DFT results

compound	space group	case	method	remark	result
C2H5(a) → C2H4(a) + H(a) on the Mo(111) facet	-	-	optB88-vdW//rev-vdW-DF2	the same calculation in rev-vdW-DF2 missed its lab check	activation energy (E_a) relative to the adsorbed reactant state 0.50 eV
gas-phase reaction Ga(iPr)Cl2 → GaCl2 + iPr	-	-	PBE0-D3(BJ)	-	length of the Ga-C bond to the dissociating ligand before dissociation 1.958 Å; Σ(Wiberg-Mayer bond orders) to the leaving ligand 0.85; relaxed force constant of the cleaved bond, before cleavage 221 N/m; net charge on the dissociating ligand in the undissociated reactant from Bader analysis -0.26 e; bond snapping energy (electronic, unrelaxed fragments) 312 kJ/mol
m-zirconium oxide	-	Ir atom occupying a Zr lattice site (IrZr)	G₀W₀@r²SCAN + r²SCAN relaxation energies	spin-orbit coupling matters here, and is left out; less sure for a partly filled d or f shell; the host's gap may be too narrow; not converged with the cell's size; not checked against measurements	(0/−) level relative to the valence band maximum 2.70 eV; (−/3−) level relative to the valence band maximum 4.38 eV
Pt5SiSb	No. 123	after r2SCAN structural relaxation	r²SCAN	-	ρ₀λ product along a (constant mean free path approximation) 20.7 ×10⁻¹⁶ Ω m²; ρλ along the c axis at constant λ 11.7 ×10⁻¹⁶ Ω m²; ρλ product (constant mean free path, from the direction-averaged conductivity) 16.4 ×10⁻¹⁶ Ω m²
RuAl6	No. 63	r2SCAN-optimized geometry with lattice parameters b < a < c	GGA-PBEsol	-	G/A (ballistic) across (111) 0.324 ×10¹⁵ S/m²
Si4O5N2 with an amorphous structure	-	reaction Si-N + NH3 → Si-NH2 + H-N of one molecule with one Si-N bond, at one 1.84 Å bond picked for a low transition state and for a low product, with the attacked Si bonded to 3 O and 1 N, and the leaving N to 3 Si at angles of 110° and 142° to the bond	r²SCAN+rVV10	a learned potential made the glass; the molecule falls apart with no barrier	ZPE-corrected minus uncorrected reaction energy (both measured from the free gas and the empty glass) 0.13 eV
gas-phase reaction ZrBr4 + HF → ZrFBr3 + HBr	-	-	transition-state theory on ωB97M(2)//PBE0-D3(BJ)	not checked against measurements; the barrier from the reactants' complex may be much higher	log10 of the pseudo-first-order rate constant in s⁻¹ at 100 Pa of co-reactant and 200 °C 2.4; log10 of the pseudo-first-order rate constant in s⁻¹ at 100 Pa of co-reactant and 300 °C 2.6; log10 of the pseudo-first-order rate constant in s⁻¹ at 100 Pa of co-reactant and 400 °C 2.8
amorphous indium gallium zinc oxide with an atomic ratio of In:Ga:Zn = 3:2:1	-	Ga atom (neighbours O at 1.85, 1.85 and 1.89 Å; H at 1.60 Å; nearest metal Ga at 3.03 Å; 1.6 Å from the defect) at an O vacancy holding one H (charge +1; as H on metal; the missing O was bonded to 2 In, 1 Ga and 1 Zn; nearest metals Ga at 1.9 Å, Zn at 2.5 Å, In at 2.7 Å, In at 3.1 Å and In at 3.6 Å)	r²SCAN ΔSCF	not checked against measurements; a learned potential made the glass; without the cell's charged background, about 0.2 eV higher per unit of positive charge	Ga 2p chemical shift in binding energy, referenced to the average of all Ga sites in the defect-free film -0.11 eV
bare monoclinic HfO2(-111)	-	surface O atom (bonded to 2 Hf, and to Si of the adsorbate; 0.1 Å above the adsorbate-free surface's top heavy atom) beside reacted SiH3(NiPr2) (split into C6H16NSi (on O) and H (on Hf)), coverage 0.76 per nm²	PBEsol ΔSCF on r²SCAN+rVV10 geometries	its lab check passed, but had no case like this; other products may be lower	O 1s binding energy (referenced to the vacuum level of the adsorbate-free surface, calibrated to one measured line) 536.56 eV; O 1s core-level shift with respect to the substrate line 0.91 eV
gas-phase reaction Ta(NEt)(OtBu)3 → Ta(NEt)(OH)(OtBu)2 + Me2C=CH2	-	-	ωB97M-V//PBE0-D3(BJ)	not checked against measurements	single-step enthalpy barrier at 298 K 236.7 kJ/mol; one-step activation free energy at 298 K and 1 bar 233 kJ/mol; one-step activation free energy at 500 K and 1 bar 231 kJ/mol; one-step activation free energy at 700 K and 1 bar 229 kJ/mol
the gas-phase reaction HfF4(NMe3) → HfF4 + NMe3	-	-	CCSD(T)//PBE0-D3(BJ)	not checked against measurements	BDE at 298 K 121.2 kJ/mol
gas-phase dissociation Mo(NtBu)2(NMe2)⁻ → Mo(NtBu)2 + NMe2⁻	-	-	ωB97M-V//ωB97X-D3(BJ)	not checked against measurements; a ground state's spin is unsure	dissociation energy at 0 K 4.38 eV
glassy In2O3	-	mean spectrum of 8 random O atoms, no defects, quench #1, broadening = 1 eV, energy calibrated to expt. ZnO peak	LAK with a full core hole on r²SCAN geometries	not checked against measurements; a learned potential made the glass	X-ray absorption cross-section σ at O K-edge peak 1 of 2 1.02 Mb; O K-edge XAS peak cross-section (peak 2 of 2) 0.70 Mb
NiCl2(10-14)	-	reaction Ni* + Cl* + iPrOH(g) → Ni(OiPr)* + HCl(g) at a top Ni atom (originally bonded to 5 Cl), 1.44 nm² cell	RPBE//r²SCAN+rVV10	not checked against measurements	energy of reaction for ligand uptake 1.36 eV
SrAu3Ge	No. 129	after r2SCAN structural relaxation	HSE06 + Boltzmann transport with a constant mean free path	the same calculation in r2SCAN missed its lab check	effective carrier density derived from the magnitude of the averaged Hall coefficient at 295 K 1.91 ×10²² cm⁻³; Hall mobility at 295 K normalized to a 1 nm mean free path 2.32 cm²/Vs
Hf in place of one Ru atom 4.6 Å below the Ru(10-10) surface	-	-	RPBE on rescaled rev-vdW-DF2 geometries	the same calculation in rev-vdW-DF2 missed its lab check on pure metals	reaction energy ΔE for host + Hf(s) → Hf-substituted host + Ru(s) -0.67 eV
Ta2PdSe6	No. 12	relaxed using the r2SCAN functional, b the shortest axis and a the longest	r²SCAN + spin-orbit coupling	without dispersion, so weakly bound layers or chains may lie too far apart	ρλ product (constant mean free path, from the direction-averaged conductivity) 90.8 ×10⁻¹⁶ Ω m²
an O vacancy in a stack of monoclinic HfO2(001) between Ti3AlC(001) electrodes	-	2.0 Å from the electrode's outer plane at interface 2, at a site bonded to 1 Al + 2 Hf, 7.5×10¹³ per cm²	HSE	one site in one model; includes a false magnetism of the electrode; only its sign was checked against measurements	shift of the metal/oxide barrier for electrons (positive toward higher effective work function) 0.10 eV
defective BaTiO3 in the perovskite structure with 1 O vacancy and 2 Ti-site Y per 8 f.u.	-	zero-stress geometry in P1, lowest-energy atomic arrangement found, axes chosen so that a_pc ≤ b_pc ≤ c_pc	r²SCAN+rVV10	this method missed its lab check	polar soft-mode frequency ω_SM along a 148 1/cm; polar soft-mode frequency ω_SM along b 154 1/cm; polar soft-mode frequency ω_SM along c 188 1/cm; Δε_soft/ε_ion along a 0.12; Δε_soft/ε_ion along b 0.11; fractional soft-mode contribution to ε_ion along c 0.09
complexation equilibrium [Zn(NH3)4]²⁺ + NH3 ⇄ [Zn(NH3)5]²⁺ in water	-	-	PBE0-D3(BJ)/SMD//B3LYP-D4 with 12 explicit outer waters	the same calculation in ωB97M-V/SMD missed its lab check; the method's mean absolute error on like measurements is 2.2 log units	log10 of the complex formation constant at 25 °C 0.5
the gas-phase dissociative electron attachment e⁻ + Zn(MeCp)2 → Zn(MeCp) + MeCp⁻	-	-	B2GP-PLYP-D3(BJ)//ωB97X-D3(BJ)	not checked against measurements	thermochemical reaction threshold ΔE(0 K) 0.91 eV
gallium(III) phosphide (GaP)	-	vacancy–H defect pair (V_P–H_i), most favourable atomic arrangement for each defect charge	DD-r²SCAN	not checked against measurements	defect relaxation volume for q = 0 -12.1 Å^3; minimum dE_f/dε over defect orientations for biaxial tensile strain in the (001) plane, charge state 0 -8 meV/%; biaxial strain coefficient of the defect formation energy ((001) plane, tensile positive), highest value over all orientations, charge state 0 251 meV/%; minimum ∂E_form/∂ε over orientations, uniaxial tension along [110] with lateral relaxation, charge state 0 -4 meV/%; strain sensitivity of the defect formation energy under [110] uniaxial tensile stress, signed maximum over orientations (q = 0) 140 meV/%
BaTiO3(001) thin-film capacitor (polar tetragonal P4mm phase) with TiC(001) electrodes at zero bias (short circuit)	-	16 cation planes thick, ending in TiO2 below and BaO above, rock-salt TiC strained to fit the film, abrupt single-domain model, polarized away from the top interface	RPBE on r²SCAN+rVV10 geometries	the same calculation in HSE06 missed its lab check; the electrode is strained by up to 8.2%; sensitive to the k-mesh; carriers spilled into the film in r2SCAN+rVV10, so barriers and fields reflect a pinned band edge, not the interface	electron Schottky barrier height with polarization pointing away from the interface -0.16 eV; electron barrier height for polarization directed toward the interface -0.14 eV; hole Schottky barrier height with polarization pointing away from the interface 2.07 eV; Schottky barrier for holes Φ_Bp (P toward the contact) 2.05 eV
bare TiN(100)	-	reaction [C6H13S]* + Ru(tmm)(CO)3 → [C6H13S]Ru(tmm)(CO)2* + CO (Ru(tmm)(CO)3 = tricarbonyl(trimethylenemethane)ruthenium) at a full inhibitor layer of hexanethiol (bound by HexSH → C6H13S* + ½ H2; 5.6 per nm²), less one molecule per cell,, 1.78 nm² cell	r²SCAN+rVV10	an unconfirmed saddle; other bonds change too	interatomic distance between the reacting ruthenium and sulfur atoms at the transition state 3.00 Å; interatomic distance between the reacting ruthenium and carbon atoms at the transition state 2.60 Å
Pt(001)/P4mm-PbTiO3(001)/Pt(001) junction in short circuit	-	17 cation planes thick, ending in TiO2, fcc Pt strained to fit the film, abrupt single-domain model, with Zr in place of all the outermost cations at its top interface, polarized toward the top interface	LDA on r²SCAN+rVV10 geometries	not checked against measurements; a band edge is near the Fermi level in r2SCAN+rVV10, so carriers may spill into the film	top-interface n-type SBH change from its stoichiometric value 1.36 eV
the reaction SiCH3* → CH3* + Si* on Ni-terminated δ-Ni2Si(100) (axes b < a < c)	-	-	RPBE//rev-vdW-DF2	the surface itself rearranges	activation energy (E_a) relative to the adsorbed reactant state 0.94 eV
amorphous indium gallium zinc oxide with an atomic ratio of In:Ga:Zn = 1:3:2	-	Ga atom (neighbours O at 1.87, 1.89 and 1.90 Å; H at 1.56 Å; nearest metal Ga at 2.93 Å; 1.56 Å from the defect) at an O vacancy holding two H (charge +2; as one H on metal and a hydroxyl; the missing O was bonded to 1 In, 1 Ga and 2 Zn; nearest metals Ga at 1.7 Å, Zn at 2.1 Å, Zn at 2.3 Å, In at 2.8 Å and Ga at 3.5 Å)	r²SCAN ΔSCF	not checked against measurements; a learned potential made the glass; without the cell's charged background, about 0.2 eV higher per unit of positive charge	Ga 2p chemical shift in binding energy, referenced to the average of all Ga sites in the defect-free film 0.74 eV
two-atom system of uncharged Mg and Tc in free space	-	lowest-lying state found, central collision (b = 0), energy in the centre-of-mass frame	scalar-relativistic LDA	not checked against measurements	r_min(E = 1000 eV) 0.502 Å; r_min(E = 3000 eV) 0.3316 Å
gas-phase reaction SiI3N(C(CH3)(NCH3))(CH3) → SiI3NHCH3 + CH3NCCH2	-	-	r²SCAN-D4//PBE0-D3(BJ)	not checked against measurements	enthalpy of reaction at 298 K 158.8 kJ/mol
Y2Pd2In	P4/mbm	r2SCAN structure	PBEsol + Boltzmann transport with a constant mean free path	the same calculation in r2SCAN missed its lab check; a component's sign depends on the scattering that is assumed	295 K ordinary Hall coeff. (low field, B along a, − for electrons, + for holes) 1.83 ×10⁻¹⁰ m³/C; 295 K low-field ordinary Hall coefficient (B along c, electrons negative, holes positive) -4.14 ×10⁻¹⁰ m³/C; 295 K ordinary Hall coeff. (low field, avg. over directions, − for electrons, + for holes) -0.161 ×10⁻¹⁰ m³/C
Si dangling bond backed by two C and one N near the nitrided SiO2/4H-SiC(11-20) interface	-	0.6 Å into the 4H-SiC from interface 1, total charge 0, reaction: Si-H → bare Si + H in a nearby bond	HISS	one path at one site in one model; the bonds that change differ from those named; the same calculation in HSE06 missed its lab check	forward activation energy 3.50 eV; energy of the transition state relative to the final state 0.69 eV; reaction energy ΔE_r (E_FS − E_IS) 2.81 eV
nickel monosilicide (NiSi)	No. 62	random substitution of silicon by phosphorus, concentration 12% on the silicon sublattice, 6.2 per 100 sites overall, frozen ions, orientationally averaged	LDA + Kubo-Greenwood on PBEsol geometries	not checked against measurements; the extrapolation to zero broadening is over 20% unsure	residual (zero-temperature) resistivity 13.4 μΩ-cm; ρ_res/c (c = defect concentration) 2.1 μΩ cm per % of sites